{"formula": "BeCaSe₂", "sg": "I4̄2d", "xc": "PBEsol", "average volume per atom [A^3/atom]": 21.4}
{"formula": "CaO₄Ru", "sg": "I4₁/amd", "case": "(001) biaxial strain, ε∥ = -3%, ε⊥ = 0", "xc": "r2SCAN", "remark": "doubtful", "strain energy [meV atom⁻¹]": 17.51}
{"formula": "S₂Sb₂Se", "case": "atomically thin sheet, in-plane εxx = εyy = +3%", "xc": "r2SCAN", "electron affinity χ [eV]": 4.46}
{"formula": "TiV2C2", "sg": "Immm", "xc": "PBEsol", "ΔEf [eV per atom]": -0.71}
{"formula": "AlAs₂In₂Sb", "sg": "P3̄m1", "xc": "BEEF-vdW", "electronic density of states near the Fermi level (within about 0.2 eV) [states/eV per atom]": 0.502}
{"formula": "AuCoCu₂In₈", "sg": "I4/mmm", "xc": "HSE06", "remark": "without LO-TO splitting", "highest phonon wavenumber at q = 0 (without LO–TO splitting) [1/cm]": 201}
{"formula": "Ag₂HgSSnTe₃", "sg": "Cm", "case": "(010) biaxial strain, ε∥ = +1.6%, ε⊥ = 0", "xc": "PBEsol0", "computed direct band gap [eV]": 0.906}
{"formula": "CoCu₂Sn₄", "sg": "C2/m", "xc": "LDA", "electronic density of states near the Fermi level (within about 0.2 eV) [states/eV per atom]": 0.376}
{"formula": "Na3CrH6", "sg": "C2/m", "case": "-1.5% biaxial strain in the (001) plane", "xc": "r2SCAN", "effective mass of electrons [m_e]": 0.83}
{"formula": "O₈Pb₃Sb₂", "sg": "C2/m", "xc": "rev-vdW-DF2", "ΔEf [eV per atom]": -1.33}
{"formula": "Al₃Cu₂Pt", "sg": "P4/mmm", "xc": "r2SCAN", "C33 [GPa]": 249.4, "C44 [GPa]": 104.8, "ν_VRH": 0.363}
{"formula": "Hf₂O₅Ti", "sg": "Cmc2₁", "case": "at 2 GPa", "xc": "MACE-MPA-0 (machine-learned potential)", "average volume per atom [A^3/atom]": 13.2}